Simulation summary

Task: estimate the LDA result for wurtzite Al0.75Sc0.25N with Gd on 2.08% of the cation sites (stress-free, one quasi-random Al35Sc12GdN48 cell, single domain) (remark: not checked against measurements).
Answer: elastic stiffness C11 317 GPa, elastic stiffness C12 153 GPa, elastic stiffness C13 135 GPa, elastic stiffness C33 230 GPa and elastic stiffness C44 98 GPa

Q: What does ωB97X-D3(BJ) give for the gas-phase insertion pathway from RuOF4 + SiH2 to RuO(SiH2F)F3 (remark: a species has a lower, rearranged form)?
A: The interatomic distance of the former Ru–F bond in the product is 3.18 Å, the MBO(Ru···F) for the cleaved bond in the product is 0.00, the newly formed Ru–Si bond distance in the product is 2.42 Å, the Mayer's bond order for the new ruthenium-silicon bond in the reaction product is 0.79, the newly formed Si–F bond distance in the product is 1.58 Å and the Mayer's bond order for the new silicon-fluorine bond in the reaction product is 1.15.

Q: What does r²SCAN+rVV10 give for the 8-cation-layer α-Al2O3(0001) slab (corundum, R-3c) in vacuum (HF adsorbed on both surfaces at 1 per 20 Å² each, indexed to lattice parameters 4.8, 4.8 and 13.0 Å) (remark: not checked against measurements)?
A: The effective coordination number (ECoN) of cation layer 1, counted from the surface (average of the two surfaces) is 4.8, the effective coordination number (ECoN) of cation layer 2, counted from the surface (average of the two surfaces) is 5.8, the effective coordination number (ECoN) of cation layer 3, counted from the surface (average of the two surfaces) is 5.8 and the effective coordination number (ECoN) of cation layer 4, counted from the surface (average of the two surfaces) is 5.8.

Task: estimate the ωB97X-D3(BJ) result for the gas-phase oxidative addition Ru(C2H5)Cp(CO) + H2 → RuH2(C2H5)Cp(CO).
Answer: S(TS) − ΣS(isolated starting reactants) at 298 K and 1 bar for step 1 of 2 on the singlet path -77.2 J/(mol K) and ΔZPVE (TS minus isolated reactants, singlet PES, step 1 of 2) 2.4 kJ/mol

Task: estimate the r²SCAN-D4//ωB97X-D3(BJ) result for the gas-phase dissociative electron attachment e⁻ + SnMeBr3 → SnMeBr2 + Br⁻ (remark: not checked against measurements).
Answer: thermochemical threshold at 0 K -0.18 eV

Q: What does ωB97M-V//r²SCAN+rVV10 give for the reaction O-H* + Hf(MeCp)2Me2 → O-Hf(MeCp)Me2* + MeCpH (Hf(MeCp)2Me2 = dimethylbis(methylcyclopentadienyl)hafnium) at a full inhibitor layer of butanethiol (bound by BuSH + OH* → C4H9S* + H2O; 3.3 per nm²) on amorphous HfO2 with 6.7 OH/nm² (surface cell area 1.19 nm²) (remark: not checked against measurements; a higher saddle may lie on the way; a surface atom is drawn up, over an unknown barrier; an unconfirmed saddle; one patch of a glass that a learned potential made)?
A: The E_TS − E(separated reactants) is 2.28 eV, the activation energy from the adsorbed state is 3.23 eV and the ΔE_TS = E_TS(with inhibitor) − E_TS(without inhibitor), best site on each surface is 2.18 eV.

Task: estimate the rev-vdW-DF2 result for the band of the symmetric Ru-C stretch of CH bonded to two C and Ru (one mode per cell) at the reacting site after the step O-H* + RuCp2 → O-Ru(C5H5)* + CpH on OH-terminated α-cristobalite SiO2(101) with 4.9 single Si-OH groups per nm² (1.6 nm² surface cell) (remark: not checked against measurements; the product may have lower forms; less sure, as it couples to atoms that were held).
Answer: IR intensity per cell with the field normal to the surface 8.2 km/mol

Q: What does PBEsol on r²SCAN geometries give for the ISF lying in the (111) plane of GaAs in F-43m, cubic (ε_zz = −3% (z ∥ plane normal), enthalpy at the corresponding fixed σ_zz) (remark: not checked against measurements)?
A: The fault energy per unit area is 67.1 mJ/m².